When the dysprosium iron germanide DyFe₂Ge₂ in I4/mmm, no. 139 is calculated with r²SCAN, the lightness in the CIE L*a*b* color space is 74, the a* coordinate in CIELAB color space is 4, the b* coordinate in CIELAB colour space is 5 and the chroma C* is 7.
When the La-Y compound LaY₃ in P-6m2, no. 187 is calculated with r²SCAN, the lightness in the CIE L*a*b* color space is 82, the a* coordinate in CIELAB color space is -1, the b* coordinate in CIELAB colour space is 1 and the chroma C* is 1.
When the Pd-Au-Bi compound PdAuBi in Cmcm, no. 63 is calculated with r²SCAN, the lightness in the CIE L*a*b* color space is 85, the a* coordinate in CIELAB color space is -2, the b* coordinate in CIELAB colour space is 3 and the chroma C* is 3.
When PtTe₂Br in C2/m, no. 12 is calculated with r²SCAN+rVV10, the lightness in the CIE L*a*b* color space is 77, the a* coordinate in CIELAB color space is -3, the b* coordinate in CIELAB colour space is -9 and the chroma C* is 9.
When VMn2Fe in F-43m is calculated with r²SCAN, the lightness in the CIE L*a*b* color space is 76, the a* coordinate in CIELAB color space is 0.00, the b* coordinate in CIELAB colour space is 0.00 and the chroma C* is 0.00.
When the Cu-Zn compound Cu₃Zn in Pm-3m, no. 221 is calculated with r²SCAN, the lightness in the CIE L*a*b* color space is 89, the a* coordinate in CIELAB color space is 1, the b* coordinate in CIELAB colour space is 20 and the chroma C* is 20.
When the sodium actinium cobalt oxide NaAc₄Co₃O₁₂ in Im-3, no. 204 is calculated with r²SCAN+U, the lightness in the CIE L*a*b* color space is 49, the a* coordinate in CIELAB color space is -3, the b* coordinate in CIELAB colour space is -2 and the chroma C* is 4.
We ran r²SCAN on the calcium gallium germanide CaGa₃Ge in Cm, no. 8 and found that its lightness in the CIE L*a*b* color space is 82, its a* coordinate in CIELAB color space is -1, its b* coordinate in CIELAB colour space is 1 and its chroma C* is 1.